Relaxed structures from a DFT study of the reaction SiH2I2(g) → SiH2I* + I* (dissociative adsorption; the two halves go to facing atoms of two dimer rows) at whichever two nearby dimer atoms give the lowest path (bare Ge and bare Ge) on clean Ge(001)-2×1

They can include metastable forms and reference structures, such as a clean host or a free molecule. Learned potentials proposed many of the starting structures, and made any amorphous part.

A slab (Ge112H34I2Si), relaxed in r2SCAN+rVV10 with the first 64 atoms held:
149
Lattice="16.001 0 0 0 16.001 0 0 0 27.5" pbc="T T F"
H 2 0.829 6
H 6 0.829 6
H 10.001 0.829 6
H 14.001 0.829 6
H 2 3.171 6
H 6 3.171 6
H 10.001 3.171 6
H 14.001 3.171 6
H 2 4.829 6
H 6 4.829 6
H 10.001 4.829 6
H 14.001 4.829 6
H 2 7.171 6
H 6 7.171 6
H 10.001 7.171 6
H 14.001 7.171 6
H 2 8.83 6
H 6 8.83 6
H 10.001 8.83 6
H 14.001 8.83 6
H 2 11.172 6
H 6 11.172 6
H 10.001 11.172 6
H 14.001 11.172 6
H 2 12.83 6
H 6 12.83 6
H 10.001 12.83 6
H 14.001 12.83 6
H 2 15.172 6
H 6 15.172 6
H 10.001 15.172 6
H 14.001 15.172 6
Ge 2 2 7
Ge 6 2 7
Ge 10.001 2 7
Ge 14.001 2 7
Ge 2 6 7
Ge 6 6 7
Ge 10.001 6 7
Ge 14.001 6 7
Ge 2 10.001 7
Ge 6 10.001 7
Ge 10.001 10.001 7
Ge 14.001 10.001 7
Ge 2 14.001 7
Ge 6 14.001 7
Ge 10.001 14.001 7
Ge 14.001 14.001 7
Ge 0 2 8.414
Ge 4 2 8.414
Ge 8.001 2 8.414
Ge 12.001 2 8.414
Ge 0 6 8.414
Ge 4 6 8.414
Ge 8.001 6 8.414
Ge 12.001 6 8.414
Ge 0 10.001 8.414
Ge 4 10.001 8.414
Ge 8.001 10.001 8.414
Ge 12.001 10.001 8.414
Ge 0 14.001 8.414
Ge 4 14.001 8.414
Ge 8.001 14.001 8.414
Ge 12.001 14.001 8.414
Ge 4.063 -0.001 9.824
Ge 7.99 0 9.836
Ge 12.065 -0.001 9.832
Ge 15.992 -0.001 9.826
Ge 4.011 3.995 9.818
Ge 7.939 4.005 9.832
Ge 12.027 4.005 9.831
Ge 15.955 4 9.826
Ge -0.001 7.998 9.821
Ge 4.046 8 9.822
Ge 7.956 7.992 9.814
Ge 12.065 8 9.82
Ge 4.006 12.005 9.817
Ge 7.923 12.006 9.818
Ge 12.022 12.001 9.825
Ge 15.958 12.005 9.819
Ge 2.034 0 11.147
Ge 10.007 7.99 11.103
Ge 9.957 12.031 11.123
Ge 1.984 4.005 11.155
Ge 9.978 4 11.158
Ge 2.029 8.003 11.163
Ge 1.98 11.995 11.155
Ge 10.039 15.991 11.168
Ge 5.963 3.992 11.327
Ge 13.986 3.997 11.333
Ge 6.009 7.998 11.329
Ge 14.037 7.997 11.316
Ge 5.956 12.007 11.321
Ge 13.991 12.013 11.315
Ge 6.028 15.995 11.337
Ge 14.033 15.995 11.336
Ge 9.954 9.994 12.444
Ge 2.005 1.997 12.534
Ge 1.987 5.996 12.537
Ge 10.023 6.028 12.543
Ge 1.973 10.008 12.542
Ge 2.009 14.003 12.532
Ge 10 2.005 12.554
Ge 10.025 13.991 12.572
Ge 14.083 10.007 12.75
Ge 5.981 1.996 12.796
Ge 14.028 1.997 12.795
Ge 5.942 5.991 12.786
Ge 14.083 6.002 12.789
Ge 5.937 10.008 12.775
Ge 5.994 13.995 12.8
Ge 14.022 13.995 12.805
Ge 11.909 10.012 13.895
Ge 11.939 1.836 14.133
Ge 3.9 1.876 14.145
Ge 0.105 2.136 14.142
Ge 8.075 2.097 14.132
Ge 8.056 5.82 14.089
Ge 0.147 5.913 14.137
Ge 11.981 5.998 14.111
Ge 3.872 9.846 14.15
Ge 0.125 10.085 14.14
Ge 8.049 10.182 14.061
Ge 8.086 13.845 14.14
Ge 0.105 13.858 14.138
Ge 3.905 14.122 14.142
Ge 3.876 6.158 14.157
Ge 11.932 14.106 14.15
Ge 2.987 4.012 14.908
Ge 8.768 8.007 14.854
Ge 2.986 11.989 14.909
Ge 0.992 15.996 14.919
Ge 8.995 15.971 14.918
Ge 10.991 3.924 14.963
Ge 11.084 11.977 15.096
Ge 11.247 8.072 15.233
Ge 0.822 8.001 15.26
Ge 0.609 4.022 15.743
Ge 8.59 3.982 15.74
Ge 0.604 11.977 15.742
Ge 11.38 15.979 15.747
Ge 3.357 8.006 15.819
Ge 8.595 11.968 15.773
Ge 3.38 15.998 15.751
I 15.539 7.989 17.526
Si 11.485 8.771 17.509
I 12.383 11.144 17.538
H 10.155 8.932 18.148
H 12.405 8.054 18.417

A slab (Ge112H34I2Si), relaxed in r2SCAN+rVV10 with the first 64 atoms held:
149
Lattice="16.001 0 0 0 16.001 0 0 0 27.5" pbc="T T F"
H 2 0.829 6
H 6 0.829 6
H 10.001 0.829 6
H 14.001 0.829 6
H 2 3.171 6
H 6 3.171 6
H 10.001 3.171 6
H 14.001 3.171 6
H 2 4.829 6
H 6 4.829 6
H 10.001 4.829 6
H 14.001 4.829 6
H 2 7.171 6
H 6 7.171 6
H 10.001 7.171 6
H 14.001 7.171 6
H 2 8.83 6
H 6 8.83 6
H 10.001 8.83 6
H 14.001 8.83 6
H 2 11.172 6
H 6 11.172 6
H 10.001 11.172 6
H 14.001 11.172 6
H 2 12.83 6
H 6 12.83 6
H 10.001 12.83 6
H 14.001 12.83 6
H 2 15.172 6
H 6 15.172 6
H 10.001 15.172 6
H 14.001 15.172 6
Ge 2 2 7
Ge 6 2 7
Ge 10.001 2 7
Ge 14.001 2 7
Ge 2 6 7
Ge 6 6 7
Ge 10.001 6 7
Ge 14.001 6 7
Ge 2 10.001 7
Ge 6 10.001 7
Ge 10.001 10.001 7
Ge 14.001 10.001 7
Ge 2 14.001 7
Ge 6 14.001 7
Ge 10.001 14.001 7
Ge 14.001 14.001 7
Ge 0 2 8.414
Ge 4 2 8.414
Ge 8.001 2 8.414
Ge 12.001 2 8.414
Ge 0 6 8.414
Ge 4 6 8.414
Ge 8.001 6 8.414
Ge 12.001 6 8.414
Ge 0 10.001 8.414
Ge 4 10.001 8.414
Ge 8.001 10.001 8.414
Ge 12.001 10.001 8.414
Ge 0 14.001 8.414
Ge 4 14.001 8.414
Ge 8.001 14.001 8.414
Ge 12.001 14.001 8.414
Ge 4.058 0 9.825
Ge 7.988 0.001 9.824
Ge 12.064 -0.001 9.826
Ge 15.983 0.004 9.82
Ge 4.011 3.999 9.824
Ge 7.937 4 9.824
Ge 12.013 3.999 9.825
Ge 15.937 3.999 9.824
Ge 4.059 8.001 9.827
Ge 7.988 8.001 9.825
Ge 12.066 8 9.825
Ge 15.989 8 9.826
Ge 4.013 12 9.823
Ge 7.939 12 9.823
Ge 12.018 12.002 9.822
Ge 15.94 11.999 9.822
Ge 2.021 0.006 11.141
Ge 10.032 0.003 11.147
Ge 1.967 3.999 11.146
Ge 9.967 4.002 11.147
Ge 10.035 8.004 11.145
Ge 1.968 11.996 11.143
Ge 9.974 12.008 11.139
Ge 2.028 8.007 11.155
Ge 6.03 -0.001 11.326
Ge 5.968 3.998 11.329
Ge 13.97 3.997 11.331
Ge 6.029 7.999 11.329
Ge 14.034 8.002 11.332
Ge 5.971 11.996 11.327
Ge 13.974 12.001 11.328
Ge 14.033 15.999 11.333
Ge 2.003 2.001 12.54
Ge 10.002 2.003 12.538
Ge 1.994 5.998 12.531
Ge 9.999 6.004 12.536
Ge 2.016 10.004 12.546
Ge 10.01 10.01 12.525
Ge 1.992 14.006 12.51
Ge 10.002 14.003 12.535
Ge 6.001 1.997 12.79
Ge 14.006 1.998 12.795
Ge 6 5.999 12.79
Ge 13.999 5.997 12.79
Ge 6.004 9.996 12.792
Ge 14.015 10.004 12.791
Ge 6.003 13.997 12.782
Ge 14.015 13.998 12.796
Ge 3.92 1.86 14.136
Ge 11.916 1.873 14.132
Ge 0.093 2.12 14.138
Ge 8.086 2.128 14.13
Ge 0.082 5.861 14.128
Ge 8.084 5.875 14.132
Ge 3.908 6.11 14.12
Ge 11.912 6.132 14.129
Ge 3.916 9.861 14.124
Ge 11.921 9.874 14.123
Ge 0.098 10.145 14.138
Ge 8.1 10.131 14.109
Ge 0.105 13.851 14.134
Ge 8.086 13.87 14.129
Ge 3.888 14.12 14.061
Ge 11.919 14.13 14.125
Ge 3.011 3.985 14.924
Ge 11.013 4.002 14.918
Ge 0.975 7.997 14.886
Ge 8.984 8.006 14.918
Ge 11.022 12 14.913
Ge 0.998 15.986 14.909
Ge 8.986 15.999 14.915
Ge 3.088 11.997 15.028
Ge 0.62 3.996 15.747
Ge 8.62 4.002 15.738
Ge 3.348 7.981 15.71
Ge 11.377 8.007 15.738
Ge 8.626 11.991 15.732
Ge 3.389 15.963 15.712
Ge 11.378 15.999 15.74
Ge 0.627 11.999 15.788
I 4.614 12.488 17.533
I 6.618 8.936 17.747
H 3.518 9.598 18.46
Si 4.811 10.279 18.657
H 5.111 10.597 20.066

A slab (Ge112H34I2Si), relaxed in r2SCAN+rVV10 with the first 64 atoms held:
149
Lattice="16.001 0 0 0 16.001 0 0 0 27.5" pbc="T T F"
H 2 0.829 6
H 6 0.829 6
H 10.001 0.829 6
H 14.001 0.829 6
H 2 3.171 6
H 6 3.171 6
H 10.001 3.171 6
H 14.001 3.171 6
H 2 4.829 6
H 6 4.829 6
H 10.001 4.829 6
H 14.001 4.829 6
H 2 7.171 6
H 6 7.171 6
H 10.001 7.171 6
H 14.001 7.171 6
H 2 8.83 6
H 6 8.83 6
H 10.001 8.83 6
H 14.001 8.83 6
H 2 11.172 6
H 6 11.172 6
H 10.001 11.172 6
H 14.001 11.172 6
H 2 12.83 6
H 6 12.83 6
H 10.001 12.83 6
H 14.001 12.83 6
H 2 15.172 6
H 6 15.172 6
H 10.001 15.172 6
H 14.001 15.172 6
Ge 2 2 7
Ge 6 2 7
Ge 10.001 2 7
Ge 14.001 2 7
Ge 2 6 7
Ge 6 6 7
Ge 10.001 6 7
Ge 14.001 6 7
Ge 2 10.001 7
Ge 6 10.001 7
Ge 10.001 10.001 7
Ge 14.001 10.001 7
Ge 2 14.001 7
Ge 6 14.001 7
Ge 10.001 14.001 7
Ge 14.001 14.001 7
Ge 0 2 8.414
Ge 4 2 8.414
Ge 8.001 2 8.414
Ge 12.001 2 8.414
Ge 0 6 8.414
Ge 4 6 8.414
Ge 8.001 6 8.414
Ge 12.001 6 8.414
Ge 0 10.001 8.414
Ge 4 10.001 8.414
Ge 8.001 10.001 8.414
Ge 12.001 10.001 8.414
Ge 0 14.001 8.414
Ge 4 14.001 8.414
Ge 8.001 14.001 8.414
Ge 12.001 14.001 8.414
Ge 4.066 0 9.824
Ge 7.985 0.002 9.822
Ge 12.059 -0.001 9.825
Ge 15.988 0.001 9.824
Ge 4.013 4 9.826
Ge 7.937 4.001 9.823
Ge 12.013 4 9.825
Ge 15.937 4 9.824
Ge 4.068 8 9.824
Ge 7.987 7.999 9.823
Ge 12.06 8 9.825
Ge 15.988 8 9.824
Ge 4.016 12 9.825
Ge 7.937 12.001 9.821
Ge 12.013 12.001 9.823
Ge 15.938 12.001 9.823
Ge 2.034 -0.001 11.143
Ge 10.024 -0.001 11.145
Ge 1.966 3.998 11.146
Ge 9.968 4.002 11.145
Ge 2.035 7.999 11.141
Ge 10.027 8.002 11.148
Ge 1.969 11.997 11.142
Ge 9.967 11.996 11.139
Ge 14.031 0 11.326
Ge 5.971 4.004 11.33
Ge 13.97 4.001 11.331
Ge 6.035 8.004 11.333
Ge 14.03 8 11.327
Ge 5.973 11.999 11.329
Ge 13.972 12 11.326
Ge 6.033 15.999 11.331
Ge 2.001 1.997 12.537
Ge 9.997 2.002 12.533
Ge 2.002 6.001 12.533
Ge 10.002 6 12.537
Ge 2.007 9.997 12.532
Ge 10.009 10.001 12.531
Ge 2.01 13.998 12.529
Ge 10 13.998 12.52
Ge 6.001 2.003 12.787
Ge 14.003 1.999 12.789
Ge 6.006 6.003 12.794
Ge 14.001 6.002 12.792
Ge 6.019 10.005 12.797
Ge 14.001 9.999 12.784
Ge 6.014 13.997 12.793
Ge 14.006 14.001 12.785
Ge 3.917 1.871 14.128
Ge 11.913 1.888 14.122
Ge 0.087 2.12 14.133
Ge 8.084 2.141 14.128
Ge 0.088 5.867 14.127
Ge 8.094 5.88 14.136
Ge 3.916 6.133 14.127
Ge 11.918 6.142 14.134
Ge 3.923 9.871 14.125
Ge 11.905 9.884 14.096
Ge 0.087 10.119 14.117
Ge 8.107 10.153 14.141
Ge 8.102 13.849 14.132
Ge 0.095 13.864 14.12
Ge 3.922 14.131 14.126
Ge 11.899 14.13 14.079
Ge 8.967 -0.001 14.886
Ge 3.017 4.002 14.913
Ge 11.015 4.014 14.924
Ge 0.989 7.996 14.914
Ge 9.001 8.014 14.907
Ge 3.022 12.001 14.913
Ge 0.989 15.992 14.922
Ge 11.104 12.013 15.042
Ge 0.627 3.996 15.739
Ge 8.622 4.005 15.748
Ge 3.38 8.003 15.741
Ge 11.388 8.029 15.725
Ge 0.625 11.987 15.724
Ge 3.383 15.999 15.74
Ge 11.348 15.993 15.682
Ge 8.634 12.007 15.793
H 14.092 14.522 16.413
I 12.586 11.936 17.635
Si 13.719 14.152 17.792
H 12.769 15.063 18.449
I 15.727 13.99 19.151

A slab (Ge112H37I2Si, net moment 1 μB), relaxed in r2SCAN+rVV10 with the first 64 atoms held:
152
Lattice="16.001 0 0 0 16.001 0 0 0 27.5" pbc="T T F"
H 2 0.829 6
H 6 0.829 6
H 10.001 0.829 6
H 14.001 0.829 6
H 2 3.171 6
H 6 3.171 6
H 10.001 3.171 6
H 14.001 3.171 6
H 2 4.829 6
H 6 4.829 6
H 10.001 4.829 6
H 14.001 4.829 6
H 2 7.171 6
H 6 7.171 6
H 10.001 7.171 6
H 14.001 7.171 6
H 2 8.83 6
H 6 8.83 6
H 10.001 8.83 6
H 14.001 8.83 6
H 2 11.172 6
H 6 11.172 6
H 10.001 11.172 6
H 14.001 11.172 6
H 2 12.83 6
H 6 12.83 6
H 10.001 12.83 6
H 14.001 12.83 6
H 2 15.172 6
H 6 15.172 6
H 10.001 15.172 6
H 14.001 15.172 6
Ge 2 2 7
Ge 6 2 7
Ge 10.001 2 7
Ge 14.001 2 7
Ge 2 6 7
Ge 6 6 7
Ge 10.001 6 7
Ge 14.001 6 7
Ge 2 10.001 7
Ge 6 10.001 7
Ge 10.001 10.001 7
Ge 14.001 10.001 7
Ge 2 14.001 7
Ge 6 14.001 7
Ge 10.001 14.001 7
Ge 14.001 14.001 7
Ge 0 2 8.414
Ge 4 2 8.414
Ge 8.001 2 8.414
Ge 12.001 2 8.414
Ge 0 6 8.414
Ge 4 6 8.414
Ge 8.001 6 8.414
Ge 12.001 6 8.414
Ge 0 10.001 8.414
Ge 4 10.001 8.414
Ge 8.001 10.001 8.414
Ge 12.001 10.001 8.414
Ge 0 14.001 8.414
Ge 4 14.001 8.414
Ge 8.001 14.001 8.414
Ge 12.001 14.001 8.414
Ge 4.052 0 9.834
Ge 7.983 -0.001 9.834
Ge 15.995 0.003 9.832
Ge 4.027 3.997 9.811
Ge 7.951 3.996 9.818
Ge 12.017 3.995 9.817
Ge 15.948 3.993 9.809
Ge 4.038 8.003 9.826
Ge 7.976 8.005 9.819
Ge 12.04 8.002 9.82
Ge 15.97 8.006 9.811
Ge 4.016 12.004 9.829
Ge 7.941 12.001 9.83
Ge 12.028 12.003 9.826
Ge 15.966 12.001 9.834
Ge 12.06 15.999 9.824
Ge 1.982 3.993 11.115
Ge 9.982 3.997 11.142
Ge 1.994 8.048 11.138
Ge 10.012 8.004 11.148
Ge 9.982 12 11.14
Ge 1.993 12.006 11.18
Ge 2.027 15.994 11.181
Ge 10.034 15.996 11.156
Ge 5.983 3.986 11.315
Ge 13.982 3.986 11.307
Ge 6.016 8.021 11.318
Ge 14.008 8.017 11.31
Ge 5.971 12.002 11.34
Ge 13.991 12.003 11.327
Ge 6.02 15.983 11.343
Ge 14.027 15.983 11.326
Ge 1.935 6.009 12.427
Ge 2.027 2.024 12.535
Ge 9.999 2.003 12.541
Ge 9.958 5.992 12.512
Ge 9.971 10.01 12.521
Ge 10 13.991 12.545
Ge 1.998 10.015 12.568
Ge 2.037 14.001 12.587
Ge 6.043 6.002 12.74
Ge 13.988 5.994 12.736
Ge 6.009 1.993 12.792
Ge 13.985 1.99 12.773
Ge 6.004 10.003 12.812
Ge 14.057 10.006 12.786
Ge 5.976 13.991 12.826
Ge 14.026 13.995 12.807
Ge 3.873 6.051 13.899
Ge 0.086 6.007 14.03
Ge 3.922 1.829 14.133
Ge 11.914 1.852 14.142
Ge 0.088 1.981 14.083
Ge 8.088 2.12 14.136
Ge 8.104 5.87 14.118
Ge 11.902 6.013 14.061
Ge 11.929 9.983 14.055
Ge 0.135 10.132 14.147
Ge 3.901 10.064 14.138
Ge 8.11 10.13 14.119
Ge 8.081 13.855 14.138
Ge 11.924 14.13 14.132
Ge 0.099 13.795 14.173
Ge 3.896 14.036 14.185
Ge 10.955 3.944 14.946
Ge 1.054 15.901 14.939
Ge 8.985 15.985 14.917
Ge 10.968 12.042 14.951
Ge 3.227 4.013 15.061
Ge 8.697 7.998 15.214
Ge 0.73 4.011 15.294
Ge 0.695 8.017 15.266
Ge 3.2 7.96 15.268
Ge 11.197 8.004 15.307
Ge 3.131 12.025 15.417
Ge 3.428 15.971 15.744
Ge 11.376 15.987 15.746
Ge 8.565 4.004 15.758
Ge 0.564 11.958 15.839
Ge 8.581 11.984 15.768
H 0.239 7.925 16.736
H 0.331 4.033 16.779
H 11.717 7.992 16.753
Si 3.702 7.319 17.513
I 4.213 4.805 17.597
I 7.987 7.956 17.689
H 4.893 7.857 18.204
H 2.522 7.389 18.409

A slab (Ge112H34I2Si), relaxed in r2SCAN+rVV10 with the first 64 atoms held:
149
Lattice="16.001 0 0 0 16.001 0 0 0 27.5" pbc="T T F"
H 2 0.829 6
H 6 0.829 6
H 10.001 0.829 6
H 14.001 0.829 6
H 2 3.171 6
H 6 3.171 6
H 10.001 3.171 6
H 14.001 3.171 6
H 2 4.829 6
H 6 4.829 6
H 10.001 4.829 6
H 14.001 4.829 6
H 2 7.171 6
H 6 7.171 6
H 10.001 7.171 6
H 14.001 7.171 6
H 2 8.83 6
H 6 8.83 6
H 10.001 8.83 6
H 14.001 8.83 6
H 2 11.172 6
H 6 11.172 6
H 10.001 11.172 6
H 14.001 11.172 6
H 2 12.83 6
H 6 12.83 6
H 10.001 12.83 6
H 14.001 12.83 6
H 2 15.172 6
H 6 15.172 6
H 10.001 15.172 6
H 14.001 15.172 6
Ge 2 2 7
Ge 6 2 7
Ge 10.001 2 7
Ge 14.001 2 7
Ge 2 6 7
Ge 6 6 7
Ge 10.001 6 7
Ge 14.001 6 7
Ge 2 10.001 7
Ge 6 10.001 7
Ge 10.001 10.001 7
Ge 14.001 10.001 7
Ge 2 14.001 7
Ge 6 14.001 7
Ge 10.001 14.001 7
Ge 14.001 14.001 7
Ge 0 2 8.414
Ge 4 2 8.414
Ge 8.001 2 8.414
Ge 12.001 2 8.414
Ge 0 6 8.414
Ge 4 6 8.414
Ge 8.001 6 8.414
Ge 12.001 6 8.414
Ge 0 10.001 8.414
Ge 4 10.001 8.414
Ge 8.001 10.001 8.414
Ge 12.001 10.001 8.414
Ge 0 14.001 8.414
Ge 4 14.001 8.414
Ge 8.001 14.001 8.414
Ge 12.001 14.001 8.414
Ge 4.05 0.001 9.838
Ge 7.983 0 9.835
Ge 12.068 0.001 9.827
Ge 15.998 0.004 9.834
Ge 4.019 3.998 9.815
Ge 7.953 3.996 9.816
Ge 12.016 3.995 9.817
Ge 15.938 3.994 9.811
Ge 4.049 8.002 9.823
Ge 7.979 8.004 9.82
Ge 12.043 8.001 9.821
Ge 15.968 8.008 9.81
Ge 4.014 11.996 9.833
Ge 7.943 12.002 9.826
Ge 12.021 12.005 9.821
Ge 15.958 11.998 9.832
Ge 1.968 3.967 11.119
Ge 9.983 3.997 11.145
Ge 2 8.027 11.126
Ge 10.016 8.001 11.15
Ge 9.983 12.002 11.144
Ge 10.038 -0.002 11.152
Ge 1.979 12.004 11.184
Ge 2.027 15.998 11.187
Ge 14.037 0.001 11.335
Ge 5.985 3.978 11.304
Ge 13.973 3.98 11.311
Ge 6.021 8.014 11.323
Ge 14.013 8.006 11.314
Ge 5.975 12.013 11.333
Ge 13.981 12.024 11.319
Ge 6.021 15.994 11.344
Ge 1.955 6 12.43
Ge 10.007 2.002 12.543
Ge 9.954 5.998 12.522
Ge 9.966 10.003 12.524
Ge 10.005 13.997 12.544
Ge 2.025 2.016 12.568
Ge 2.041 9.98 12.576
Ge 2.034 13.996 12.577
Ge 6.048 5.983 12.731
Ge 14.005 5.99 12.745
Ge 6.003 2.001 12.8
Ge 14.028 2.002 12.801
Ge 6.023 10.014 12.794
Ge 14.023 10.015 12.761
Ge 5.983 14 12.82
Ge 14.034 14.009 12.806
Ge 3.893 5.987 13.899
Ge 11.931 1.857 14.134
Ge 8.09 2.129 14.134
Ge 0.087 5.826 14.072
Ge 8.094 5.859 14.116
Ge 11.915 6.025 14.07
Ge 11.925 9.979 14.074
Ge 3.948 10.09 14.144
Ge 8.107 10.142 14.115
Ge 0.085 10.219 14.136
Ge 8.085 13.865 14.134
Ge 11.933 14.145 14.13
Ge 3.924 1.884 14.155
Ge 0.11 2.152 14.156
Ge 0.117 13.875 14.16
Ge 3.901 14.07 14.165
Ge 0.803 8.017 14.83
Ge 1.027 0.014 14.903
Ge 10.966 3.947 14.934
Ge 10.972 12.057 14.936
Ge 8.99 15.996 14.915
Ge 3.082 4.017 15.099
Ge 3.283 7.955 15.211
Ge 8.654 7.999 15.2
Ge 11.185 8.001 15.351
Ge 3.176 12.057 15.405
Ge 11.38 -0.001 15.742
Ge 3.397 15.995 15.718
Ge 0.596 4.034 15.786
Ge 8.578 4.005 15.759
Ge 0.613 12.027 15.819
Ge 8.587 11.994 15.762
I 4.382 4.862 17.539
Si 3.524 7.255 17.486
I 7.75 7.98 17.614
H 2.22 7.136 18.185
H 4.498 7.954 18.353

A slab (Ge112H34I2Si), relaxed in r2SCAN+rVV10 with the first 64 atoms held:
149
Lattice="16.001 0 0 0 16.001 0 0 0 27.5" pbc="T T F"
H 2 0.829 6
H 6 0.829 6
H 10.001 0.829 6
H 14.001 0.829 6
H 2 3.171 6
H 6 3.171 6
H 10.001 3.171 6
H 14.001 3.171 6
H 2 4.829 6
H 6 4.829 6
H 10.001 4.829 6
H 14.001 4.829 6
H 2 7.171 6
H 6 7.171 6
H 10.001 7.171 6
H 14.001 7.171 6
H 2 8.83 6
H 6 8.83 6
H 10.001 8.83 6
H 14.001 8.83 6
H 2 11.172 6
H 6 11.172 6
H 10.001 11.172 6
H 14.001 11.172 6
H 2 12.83 6
H 6 12.83 6
H 10.001 12.83 6
H 14.001 12.83 6
H 2 15.172 6
H 6 15.172 6
H 10.001 15.172 6
H 14.001 15.172 6
Ge 2 2 7
Ge 6 2 7
Ge 10.001 2 7
Ge 14.001 2 7
Ge 2 6 7
Ge 6 6 7
Ge 10.001 6 7
Ge 14.001 6 7
Ge 2 10.001 7
Ge 6 10.001 7
Ge 10.001 10.001 7
Ge 14.001 10.001 7
Ge 2 14.001 7
Ge 6 14.001 7
Ge 10.001 14.001 7
Ge 14.001 14.001 7
Ge 0 2 8.414
Ge 4 2 8.414
Ge 8.001 2 8.414
Ge 12.001 2 8.414
Ge 0 6 8.414
Ge 4 6 8.414
Ge 8.001 6 8.414
Ge 12.001 6 8.414
Ge 0 10.001 8.414
Ge 4 10.001 8.414
Ge 8.001 10.001 8.414
Ge 12.001 10.001 8.414
Ge 0 14.001 8.414
Ge 4 14.001 8.414
Ge 8.001 14.001 8.414
Ge 12.001 14.001 8.414
Ge 4.051 0.005 9.815
Ge 7.983 0.001 9.821
Ge 12.067 0.005 9.816
Ge 15.987 0.001 9.823
Ge 4.016 4 9.834
Ge 7.945 3.999 9.839
Ge 11.998 3.996 9.836
Ge 15.931 4 9.827
Ge 4.058 7.997 9.822
Ge 7.987 8.005 9.831
Ge 12.057 8.001 9.828
Ge 15.985 8 9.827
Ge 4.01 11.999 9.818
Ge 7.95 12 9.819
Ge 12.044 11.997 9.803
Ge 15.947 11.999 9.823
Ge 2.028 0.004 11.145
Ge 10.035 0.032 11.128
Ge 1.962 4.003 11.148
Ge 2.03 7.998 11.147
Ge 10.01 11.987 11.102
Ge 9.965 4 11.19
Ge 10.032 7.985 11.163
Ge 1.973 11.998 11.151
Ge 6.013 0.025 11.309
Ge 14.03 0.011 11.325
Ge 5.976 4.006 11.347
Ge 13.959 4.002 11.333
Ge 6.02 7.982 11.327
Ge 14.025 7.988 11.33
Ge 5.971 11.993 11.308
Ge 13.981 11.996 11.326
Ge 10.043 13.994 12.438
Ge 1.987 2.001 12.538
Ge 1.991 6.002 12.544
Ge 1.997 9.997 12.54
Ge 9.987 10.026 12.514
Ge 2.002 14.004 12.533
Ge 9.969 1.983 12.581
Ge 9.96 6.002 12.575
Ge 5.945 14.012 12.729
Ge 5.994 2 12.811
Ge 13.975 2.003 12.797
Ge 6.007 6.001 12.824
Ge 13.967 5.995 12.804
Ge 5.96 9.993 12.765
Ge 13.998 9.993 12.785
Ge 14.013 14.004 12.771
Ge 8.097 14.005 13.903
Ge 8.071 9.95 14.032
Ge 3.899 1.875 14.132
Ge 0.067 2.132 14.129
Ge 0.065 5.869 14.128
Ge 3.906 6.134 14.139
Ge 11.906 9.8 14.121
Ge 3.905 9.86 14.144
Ge 0.08 10.119 14.127
Ge 0.088 13.876 14.123
Ge 3.908 14.136 14.139
Ge 11.915 14.177 14.08
Ge 11.894 1.86 14.155
Ge 8.07 2.113 14.178
Ge 8.093 5.91 14.169
Ge 11.88 6.134 14.154
Ge 0.976 0.008 14.918
Ge 3 4.006 14.921
Ge 10.974 3.995 14.911
Ge 0.977 7.99 14.921
Ge 3.014 11.997 14.911
Ge 11.193 11.994 14.868
Ge 8.921 15.969 15.108
Ge 8.704 12.022 15.191
Ge 8.83 7.993 15.303
Ge 0.608 4.001 15.742
Ge 8.605 4.009 15.746
Ge 0.62 11.999 15.733
Ge 3.37 0.008 15.752
Ge 3.371 7.995 15.767
Ge 11.366 7.992 15.804
Ge 11.408 15.977 15.78
Si 7.904 12.491 17.38
I 7.613 8.417 17.565
H 6.491 12.104 17.595
I 7.762 15.042 17.621
H 8.74 12.12 18.543
